Calculated properties

- 4H-SiC(000-1):H (one H per top C atom) following adsorption of 6.1 HCl per square nanometre, removal of one surface atom as CCl4(g), 0.98 nm² surface cell: HSE06//r²SCAN+rVV10 (remark: not checked against measurements; a rebuilt layer, which a real surface needn't reach; an upper bound; on the hexagonally stacked one of this polytype's two terraces) removal energy of the most easily removed site found, with surface species providing any ligands 9.55 eV
- HBr/hexagonal La2O3(0001) at 7.5 HBr nm⁻², from the clean surface, removal of one surface atom as LaBr3(g), 1.20 nm² surface cell: rev-vdW-DF2//r²SCAN+rVV10 (remark: not checked against measurements; a rebuilt layer, which a real surface needn't reach; an upper bound) removal energy of the most easily removed site found, with surface species providing any ligands 6.38 eV
- ruthenium (10-10) surface, bare before adsorption, with 6.5 × 10¹⁴ F atoms/cm² adsorbed, removal of one surface atom as RuF4(g), 0.92 nm² surface cell: r²SCAN+rVV10 (remark: not checked against measurements; an upper bound; its electronic state is in doubt; r2SCAN+rVV10's magnetism here may be an artefact) removal energy of the most easily removed site found, with surface species providing any ligands 7.15 eV
- iridium (100) surface, bare before adsorption, with 13.6 × 10¹⁴ S atoms/cm² adsorbed, removal of one surface atom as Ir(g), 1.18 nm² surface cell: rev-vdW-DF2//r²SCAN+rVV10 (remark: not checked against measurements; a rebuilt layer, which a real surface needn't reach; an upper bound) removal energy of the most easily removed site found, with surface species providing any ligands 7.79 eV
- Si0.5Ge0.5(100)-p(2×2) buckled dimers + 4.9 HF/nm² (adsorbed on the bare surface), removal of one surface atom as SiF4(g), 1.23 nm² surface cell: HSE06//r²SCAN+rVV10 (remark: not checked against measurements; a rebuilt layer, which a real surface needn't reach; an upper bound; one random arrangement of the alloy) removal energy of the most easily removed site found, with surface species providing any ligands 1.62 eV
- aminated monoclinic HfO2(001) (3.8 bridging NH2/nm², 3.8 bridging OH/nm²) after adsorption of 5.7 HF/nm², removal of one surface atom as HfF4(g), 1.05 nm² surface cell: rev-vdW-DF2//r²SCAN+rVV10 (remark: not checked against measurements; a rebuilt layer, which a real surface needn't reach; an upper bound; the starting surface has a lower form) removal energy of the most easily removed site found, with surface species providing any ligands 5.42 eV
- HCl adsorbed at 4.1 nm⁻² on hydroxylated bixbyite Y2O3(111) bearing 3.1 bridge-bonded OH per nm², removal of one surface atom as H2O(g), 1.94 nm² surface cell: HSE06//r²SCAN+rVV10 (remark: not checked against measurements; a rebuilt layer, which a real surface needn't reach; an upper bound) removal energy of the most easily removed site found, with surface species providing any ligands 0.48 eV
- initially bare CoSi2(111), ending in a Si-Co-Si trilayer, after adsorbing 8.2 Cl per nm², removal of one surface atom as SiCl4(g), 1.10 nm² cell: rev-vdW-DF2//r²SCAN+rVV10 (remark: not checked against measurements; an upper bound) removal energy of the most easily removed site found, with surface species providing any ligands 3.73 eV
- rhodium (100) surface, bare before adsorption, with 10.5 × 10¹⁴ Cl atoms/cm² adsorbed, removal of one surface atom as RhCl3(g), 1.15 nm² surface cell: RPBE//r²SCAN+rVV10 (remark: not checked against measurements; an upper bound; its electronic state is in doubt; r2SCAN+rVV10's magnetism here may be an artefact) removal energy of the most easily removed site found, with surface species providing any ligands 0.47 eV
- initially bare NbN(100), after replacing 10.3 N per nm² by 3 F each, removal of one surface atom as Nb(g), 0.78 nm² surface cell: rev-vdW-DF2//r²SCAN+rVV10 (remark: not checked against measurements; a rebuilt layer, which a real surface needn't reach; an upper bound; the slab may be too thin) removal energy of the most easily removed site found, with surface species providing any ligands 9.07 eV
- initially unpassivated In0.5Ga0.5As(110) with chlorine adsorbed to an areal density of 5.5 atoms/nm², removal of one surface atom as InCl3(g), 1.46 nm² surface cell: RPBE//r²SCAN+rVV10 (remark: not checked against measurements; a rebuilt layer, which a real surface needn't reach; an upper bound; the alloy is an ordered stand-in) removal energy of the most easily removed site found, with surface species providing any ligands 1.63 eV
- gold (111) surface, bare before adsorption, with 3.4 × 10¹⁴ Cl atoms/cm² adsorbed, removal of one surface atom as AuCl(g), 0.87 nm² surface cell: rev-vdW-DF2//r²SCAN+rVV10 (remark: not checked against measurements; an upper bound) removal energy of the most easily removed site found, with surface species providing any ligands 3.15 eV